Calculated properties

According to r²SCAN, ScCo$_2$In (Fm-3m, No. 225) has a density of 7.48 g/cc, a formation energy with respect to competing phases of 58 meV per atom, an energy of cohesion of 4.19 eV atom⁻¹ and a density of states at the Fermi level of 0.55 per eV per atom.

At the RPBE against the same structure level, Na$_2$S (P-62m, No. 189) (compare: structure) shows a relative energy ΔE$_{RPBE}$ with respect to the trial's reported lower-energy structure of 55 meV per atom.